DFT results

[HSE06 on r2SCAN geometries] a-InGaZnO₄ (cooling rate 270 K/ps), O atom (neighbours Ga at 1.83 Å (which has 4 O), Ga at 1.85 Å (4 O), In at 2.30 Å (3 O); 2.96 Å from the defect) at an O vacancy holding one H (charge -1; as H on metal; the missing O was bonded to 2 In and 1 Zn; nearest metals In at 1.9 Å, In at 2.0 Å, In at 2.6 Å, Ga at 3.2 Å and Ga at 3.3 Å) (remark: such values missed their lab check; a learned potential made the glass; metals trap two of the electrons, and in HSE06 such forms are almost never as stable as charge +1; includes a lasting rearrangement of the glass): quadrupole coupling C_Q of ¹⁷O = 5.73 MHz, field-gradient asymmetry η = 0.67